First-principles data

Calculations on Ga3BAs4 (R3m) with r²SCAN (remark: without LO-TO splitting) yield a highest Γ-point phonon frequency of 637 cm⁻¹. With PET-OMAD-S (machine-learned potential), we obtain for HgZn4SSe4 (R3m) (remark: without LO-TO splitting) a highest Γ-point phonon frequency of 314 cm⁻¹. With r²SCAN, we obtain for Na2InYIBr5 (P1) (on the lattice of Na2InSbIBr5) (remark: without LO-TO splitting) a highest Γ-point phonon frequency of 184 cm⁻¹. Calculations on SO₃ (P2₁/c) with r²SCAN+D3(BJ) (remark: without LO-TO splitting) yield a highest Γ-point phonon frequency of 1527 cm⁻¹. Calculations on SrCuO6I (P312) (+0.75% uniaxial strain along [1-100]) with r²SCAN (remark: without LO-TO splitting) yield a highest Γ-point phonon frequency of 704 cm⁻¹. Calculations on SrCu2O2 (I41/amd) (+1% uniaxial strain along [001]) with r²SCAN (remark: without LO-TO splitting) yield a highest Γ-point phonon frequency of 601 cm⁻¹. With HSE, we obtain for NiAs-type PdTe (uniaxial [0001] strain of -0.75%) (remark: without LO-TO splitting) a highest Γ-point phonon frequency of 188 cm⁻¹. Calculations on CsNa₂ScCl₆ (R3) with r²SCAN (remark: without LO-TO splitting) yield a highest Γ-point phonon frequency of 299 cm⁻¹. Calculations on YVS₄ (P1̄) (external pressure of 3 GPa) with r²SCAN+D3(BJ) (remark: without LO-TO splitting) yield a highest Γ-point phonon frequency of 553 cm⁻¹. Calculations on Ag₂CuSbSe₄ (I4̄2m) with PET-OMat-S (machine-learned potential) (remark: without LO-TO splitting) yield a highest Γ-point phonon frequency of 191 cm⁻¹. Calculations on W₈Hg (I4/mmm) (uniaxial [001] strain of +2.4%) with r²SCAN (remark: without LO-TO splitting) yield a highest Γ-point phonon frequency of 213 cm⁻¹. Calculations on LaNiBi₂ (P4/nmm) (using the LaPdBi₂ cell parameters) with HSE (remark: without LO-TO splitting) yield a highest Γ-point phonon frequency of 152 cm⁻¹. With GGA-PBEsol, we obtain for Co₂Pt₂NiAl (P4mm) (remark: without LO-TO splitting) a highest Γ-point phonon frequency of 331 cm⁻¹. With GGA-PBEsol, we obtain for Ba₂V₃O₉ (P2₁) (uniaxial [001] strain of +2.25%) (remark: without LO-TO splitting) a highest Γ-point phonon frequency of 906 cm⁻¹. Calculations on LaAlWO₆ (P312) with PET-OMAD-S+D3(BJ) (machine-learned potential) (remark: without LO-TO splitting) yield a highest Γ-point phonon frequency of 799 cm⁻¹. With MACE-MPA-0 (machine-learned potential), we obtain for K₃Ta₂NbO₉ (P3̄m1) (remark: without LO-TO splitting) a highest Γ-point phonon frequency of 857 cm⁻¹. Calculations on AlSiCN (P3m1) with GGA-PBEsol (remark: without LO-TO splitting) yield a highest Γ-point phonon frequency of 791 cm⁻¹. With r²SCAN, we obtain for Pb₂CdSnS₄ (R3̄m) (remark: without LO-TO splitting) a highest Γ-point phonon frequency of 248 cm⁻¹. With MACE-MPA-0 (machine-learned potential), we obtain for Ag₃As₁₁ (Cm) (-1% (001) biaxial strain) (remark: without LO-TO splitting) a highest Γ-point phonon frequency of 239 cm⁻¹. Calculations on Nb₂S (P4/nmm) with rVV10 (remark: without LO-TO splitting) yield a highest Γ-point phonon frequency of 300 cm⁻¹. Calculations on Mo₂C (R3̄m) with r²SCAN (remark: without LO-TO splitting) yield a highest Γ-point phonon frequency of 630 cm⁻¹. With GGA-PBEsol, we obtain for MgZn₂S₂Te (Imm2) (uniaxial [100] strain of -0.8%) (remark: without LO-TO splitting) a highest Γ-point phonon frequency of 345 cm⁻¹. Calculations on SrCaPt₂Ga₄ (Amm2) with GGA-PBEsol (remark: without LO-TO splitting) yield a highest Γ-point phonon frequency of 206 cm⁻¹. Calculations on Sr2AsBr (R-3m) (+3.6% biaxial strain in the (0001) plane, other dimensions held) with GGA-PBEsol (remark: without LO-TO splitting) yield a highest Γ-point phonon frequency of 143 cm⁻¹.